the wet-etch step in which aqueous HF2⁻ breaks the Si-O bond of the SiO2 cluster model Si(OH)2F-OSi(OH)3 (with 4 extra explicit water molecules and 1 M etchant, via an associative route) was studied in LC-ωPBE-D3(BJ)/SMD//B3LYP-D4 (remark: this method missed its lab check; the vibrations don't confirm a saddle), where its effective activation Gibbs energy at 25 °C (maximum rise above the lowest preceding minimum, reactants included) equals 43.1 kJ/mol and its log10 of the per-bond transition state theory rate in s⁻¹ at 25 °C in 1 M etchant equals 5.2.
the aqueous hydrolysis of the Si-O bond of Si(NH2)2(OH)-OSiH3 (SiON cluster model) assisted by NH3 (with 3 extra explicit water molecules and 1 M etchant, via an associative route) was studied in ωB97M-V/SMD//B3LYP-D4 (remark: this method missed its lab check; probably overstates the barrier, as another protonated group would leave first), where its effective activation Gibbs energy at 25 °C (maximum rise above the lowest preceding minimum, reactants included) equals 73.0 kJ/mol, its log10 of the per-bond transition state theory rate in s⁻¹ at 25 °C in 1 M etchant equals 0.0 and its dilute-limit log k at 25 °C (k = second-order Eyring rate constant per bond in M⁻¹ s⁻¹) equals 2.1.